DFT results

As measured, CuO (monoclinic, C2/c) has a formation enthalpy of -155.2 kJ/mol (298 K). r2SCAN+U predicts that copper(II) oxide (space group P3<sub>1</sub>21, #152) has a formation energy of -0.73 eV per atom.
r²SCAN gives Al2TaO5 (space group P-1) a formation energy of -3.06 eV per atom.
r2SCAN+rVV10 gives Ga<sub>2</sub>TiS<sub>5</sub> (space group P-3m1, #164) a formation energy of -0.98 eV per atom.
r²SCAN predicts that Y2Ga4Ge3 (space group Cm) (no spin) has a formation energy of -0.51 eV per atom.
r2SCAN+rVV10 gives Y<sub>2</sub>Te<sub>2</sub>S (space group Immm, #71) a formation energy of -1.86 eV per atom.
r²SCAN gives Al<sub>2</sub>SnSi<sub>2</sub> (space group Amm2, #38) a formation energy of 0.07 eV per atom.
r2SCAN+rVV10 gives La<sub>2</sub>FeTe<sub>4</sub> (space group Immm, #71) a formation energy of -1.36 eV per atom.
r2SCAN+rVV10 gives Fe<sub>2</sub>SiO<sub>3</sub>Se (space group P-1, #2) a formation energy of -1.75 eV per atom.
r2SCAN+rVV10 gives CrHfO<sub>5</sub> (space group P4/n, #85) a formation energy of -2.56 eV per atom.
r²SCAN predicts that ordered Cs<sub>0.75</sub>Li<sub>0.25</sub>Ge (space group Pnma, #62) has a formation energy of -0.34 eV per atom.
r²SCAN predicts that Ta<sub>2</sub>ON<sub>2</sub> (space group P2/m, #10) has a formation energy of -1.77 eV per atom.
r²SCAN predicts that Mn<sub>2</sub>InC (space group R-3m, #166) has a formation energy of -0.04 eV per atom.
GGA-PBEsol predicts that MnP-type vanadium arsenide has a formation energy of -0.56 eV per atom.
r²SCAN gives TbCr<sub>3</sub>Te<sub>3</sub> (space group P-3m1, #164) a formation energy of -0.36 eV per atom.
r²SCAN predicts that VH (space group I-4m2) has a formation energy of -0.27 eV per atom.
r²SCAN predicts that CaCu3Ge4O12 (space group Im-3) has a formation energy of -1.65 eV per atom.